When the (10-17) surface of Ca2Pt3In (R-3m) is calculated with PBEsol, the work function is 3.49 eV.
When BNSe (P21) is calculated with r2SCAN+rVV10, the theoretical band gap is 1.35 eV.
We ran GW (G0W0@r2SCAN) on PON (R32) and found that its theoretical band gap is 8.44 eV.
We ran Boltzmann equation in r2SCAN+rVV10 on Bi28K4Sn11Sr28 (P-4) and found that its wave-like tunneling fraction of the lattice thermal conductivity at room temperature from r2SCAN with van der Waals corrections is 52 %, its κ_L anisotropy (max/min) at room temperature from the r²SCAN phonon BTE is 1.06, its smallest eigenvalue of the κ_L tensor at room temperature (r2SCAN-BTE) is 0.26 W/(m K), its mean relative phonon linewidth at room temperature (dispersion-corrected r2SCAN) is 4.2 % and its Tr(κ_L)/3 at room temperature from DFT (r2SCAN) and the Boltzmann transport equation is 0.27 W/(m K).